Simulation summary

Within r²SCAN+SOC, PrCuSn (P63/mmc) (remark: The undoped crystal's own electrons and holes change the coefficient by 10 μV/K or more up to 10²¹ per cm³ at 300 K, up to 10²¹ at 600 K and up to 10²¹ at 900 K, and the second set's often at heavier doping and lower temperature too. Those values, of which some even have their sign reversed, hang on the overlap, and on giving electrons and holes the same relaxation time. r2SCAN can close a real gap. In the DFT code and without spin-orbit coupling, HSE06 gives these bands no gap) is found to have a number density of carriers of each sign without doping at 300 K of 7.9e+20 per cm³, a number density of carriers of each sign without doping at 600 K of 8.7e+20 per cm³ and a number density of carriers of each sign without doping at 900 K of 1e+21 per cm³. orthorhombic Ti2Zn2SrO7 (Imm2, #44) was studied in r²SCAN, where its 1D u_rms(Sr) at 0 K equals 0.040 Å, its 1D u_rms(Zn) at 0 K equals 0.044 Å, its 1D u_rms(Ti) at 0 K equals 0.039 Å and its 1D u_rms(O) at 0 K equals 0.058 Å. Within r²SCAN, orthorhombic thallic fluoride (Pnma, #62) is found to have a wavenumber of the most intense Raman band of 286 cm-1, a percent area of the most intense Raman band of 26, a Raman scattering efficiency S of the strongest mode of 200 ×10⁻⁹ per cm per sr, a Raman efficiency summed over all modes of 760 ×10⁻⁹ per cm per sr and a mean optical dielectric constant of 3.46. Within r²SCAN, CuBe2GaTe4 (I-42m) is found to have a slope of the VB edge energy vs. temperature at T = 300 K in a fixed cell of 0.05 meV/K, a zero-point renormalization of the valence band maximum at fixed lattice parameters of 14 meV and a fixed-lattice ΔE_VBM(300 K) of 23 meV. Conduction electrons in orthorhombic Cd2HgTe3 (Cmc21, #36) was studied in HSE06+SOC, where its Seebeck coefficient at 300 K and a carrier concentration of 1e+18 cm⁻³ equals -164 μV/K and its Seebeck coefficient at 300 K and a carrier concentration of 1e+19 cm⁻³ equals -51 μV/K. Within r²SCAN, rhombohedral copper chromium disulfide (R3m, #160) (T/K = 300) is found to have a lattice contribution to the thermal conductivity along a within one grain of size 100 nm of 2.1 W/mK, a b-axis κ_ph within one 100 nm crystallite of 2.1 W/mK and a κ_L ∥ c (within one 100 nm grain) of 1.4 W/mK. AlSiP3 (Pnma) was studied in r²SCAN, where its highest phonon frequency ω_max equals 514 cm-1, its centroid of the phonon DOS equals 308 cm-1, its first-moment Debye temperature equals 591 K, its maximum phonon gap width Δω_max equals 15 cm-1, its energy of zero-point lattice vibrations equals 57.3 meV atom⁻¹ and its mass-specific isochoric heat capacity at 298 K equals 0.691 kJ/(kg K). orthorhombic TiSm2O5 (Pnma, #62) was studied in r²SCAN, where its 1D u_rms(Sm) at 298 K equals 0.065 Å, its 1D u_rms(Ti) at 298 K equals 0.062 Å and its 1D u_rms(O) at 298 K equals 0.080 Å. Within r²SCAN+U, trigonal Cr2Al4O9 (P-3c1, #165) is found to have a 1D u_rms(Al) at 298 K of 0.054 Å, a 1D u_rms(Cr) at 298 K of 0.048 Å and a 1D u_rms(O) at 298 K of 0.058 Å. Within r²SCAN, hexagonal CrMgN2 (P63/mmc, #194) (T/K = 300) is found to have a phonon thermal conductivity of 53 W/mK, a k_L (no isotope scattering) of 59 W/mK, a κ_ph with boundary scattering for 100 nm grains of 31 W/mK, a thermal diffusivity of the lattice of 17 mm²/s, a heat capacity at constant volume (C_v) of 3.15 MJ/(m³ K) and an anharmonic linewidth/frequency (heat-capacity-weighted, %) of 0.41. Within r²SCAN, Sc4N2S3 (C2/m) (at 300 K) is found to have a κ_L,a of 7.6 W/mK, a LTC along the b-axis of 13 W/mK and a phonon thermal conductivity parallel to c of 7.8 W/mK. monoclinic MgSrB2O5 (P21/c, #14) was studied in r²SCAN, where its r.m.s. amplitude of vibration of strontium parallel to the a axis at 298 K equals 0.092 Å, its root mean square displacement (RMSD) of Sr along the crystallographic b axis at 298 K equals 0.087 Å, its u_rms of Sr along c at 298 K equals 0.080 Å, its r.m.s. amplitude of vibration of magnesium parallel to the a axis at 298 K equals 0.096 Å, its root mean square displacement (RMSD) of Mg along the crystallographic b axis at 298 K equals 0.078 Å and its u_rms of Mg along c at 298 K equals 0.074 Å. monoclinic Ba2GeTe2Se2 (P21/m, #11) (T/K = 300) was studied in r²SCAN+rVV10, where its phonon frequency below which 50% of the heat is carried for a grain size of 100 nm equals 31 cm-1 and its phonon frequency below which 90% of the heat is carried for a grain size of 100 nm equals 88 cm-1. trigonal PdCaSeO6 (P312, #149) (T/K = 300) was studied in r²SCAN, where its phonon thermal conductivity equals 15 W/mK, its k_L (no isotope scattering) equals 16 W/mK, its κ_ph with boundary scattering for 100 nm grains equals 9.7 W/mK, its thermal diffusivity of the lattice equals 6.3 mm²/s, its heat capacity at constant volume (C_v) equals 2.45 MJ/(m³ K) and its anharmonic linewidth/frequency (heat-capacity-weighted, %) equals 0.68. Within r²SCAN and r²SCAN+rVV10, hexagonal platinic oxide (P63mc, #186) is found to have a maximum Pockels coefficient r_max of 0.92 pm/V, a largest product of the cubed refractive index and the Pockels coefficient of 11.8 pm/V and a maximum electro-optic figure of merit n³r/ε (ε along the field) of 2.11 pm/V. monoclinic VCrSrO5 (C2/c, #15) was studied in r²SCAN+U, where its highest phonon frequency ω_max equals 911 cm-1, its highest zone-center longitudinal optical phonon frequency equals 890 cm-1, its centroid of the phonon DOS equals 378 cm-1, its first-moment Debye temperature equals 726 K, its maximum phonon gap width Δω_max equals 76 cm-1 and its energy of zero-point lattice vibrations equals 70.4 meV atom⁻¹.